With r2SCAN, we obtain for BaCu5As3 [Cmcm] a net magnetic moment of 0.0 μB/atom. Calculations on Ti3MoRh2 [P4/mmm] with r2SCAN yield a net magnetic moment of 0.0 μB/atom. With r2SCAN, we obtain for manganese mononitride [F-43m] a net magnetic moment of 0.0 μB/atom. With r2SCAN, we obtain for Li3BN2 [P21/c] a net magnetic moment of 0.0 μB/atom. Calculations on Fe8Pt [I4/mmm] with r2SCAN yield a net magnetic moment of 2.5 μB/atom. With r2SCAN, we obtain for half-Heusler TiRhSb a net magnetic moment of 0.0 μB/atom. Calculations on Fe4Co8GaSi3 [R-3m] with r2SCAN yield a net magnetic moment of 1.4 μB/atom. Calculations on PbZrO4 [P2_12_12] with r2SCANh yield a net magnetic moment of 0.0 μB/atom. With r2SCAN+rVV10, we obtain for clinohedrite (CaZnSiO4·H2O) a net magnetic moment of 0.0 μB/atom. Calculations on Ga4SnO8 [C2/m] with r2SCAN yield a net magnetic moment of 0.0 μB/atom. With r2SCAN, we obtain for Ca2Mn3O8 [C2/m] a net magnetic moment of 0.0 μB/atom. With r2SCAN, we obtain for MnCo7 [Im-3m] a net magnetic moment of 2.1 μB/atom. With r2SCAN+U, we obtain for Li3Ni5O10 [P1] a net magnetic moment of 0.0 μB/atom. Calculations on Bi14CrO24 [P1] with r2SCAN yield a net magnetic moment of 0.0 μB/atom. Calculations on manganese orthotellurate [R-3] with HSE06 yield a net magnetic moment of 0.0 μB/atom. Calculations on Nb2SbO6F [Imma] with r2SCAN yield a net magnetic moment of 0.0 μB/atom. Calculations on Cu2InGaS4 [I-42m] with r2SCAN+rVV10 yield a net magnetic moment of 0.0 μB/atom. Calculations on rubidium hydroxide [P2_1/m] with r2SCAN yield a net magnetic moment of 0.0 μB/atom. Calculations on Zr2CdZn2 [I4/mmm] with r2SCAN (remark: the magnetic order is undecided) yield a net magnetic moment of 0.0 μB/atom. With r2SCAN, we obtain for NaAlO2 [Pna21] a net magnetic moment of 0.0 μB/atom. Calculations on Mn5Fe4O12 [P-1] with r2SCAN+U yield a net magnetic moment of 0.1 μB/atom. With r2SCAN, we obtain for ScTi2N3 [Immm] a net magnetic moment of 0.0 μB/atom. Calculations on Ni3CuN [Pm-3m] with r2SCAN yield a net magnetic moment of 0.2 μB/atom. Calculations on Mn3(SeO3)4 [P2_1/c] with r2SCAN+U+rVV10 yield a net magnetic moment of 0.0 μB/atom. With r2SCAN, we obtain for La2Co2O3Te2 [I4/mmm] a net magnetic moment of 0.0 μB/atom. With r2SCAN, we obtain for Co3Ga2Sb2 [Immm] (remark: the magnetic order is undecided) a net magnetic moment of 0.3 μB/atom. Calculations on LiCuGe [P4/nmm] with r2SCAN yield a net magnetic moment of 0.0 μB/atom. Calculations on Mo2Ni3Si [P63/mmc] with r2SCAN (remark: the magnetic order is undecided) yield a net magnetic moment of 0.0 μB/atom. With r2SCAN+rVV10, we obtain for Sb8Se3S9 [P-1] a net magnetic moment of 0.0 μB/atom. With r2SCAN, we obtain for Y3Ni6In2 [Im-3m] a net magnetic moment of 0.0 μB/atom. With rev-vdW-DF2, we obtain for monoclinic tricobalt tetraselenide a net magnetic moment of 0.0 μB/atom. Calculations on vanadium dioxide [C2] with HSE06 (remark: the magnetic order is undecided) yield a net magnetic moment of 0.3 μB/atom.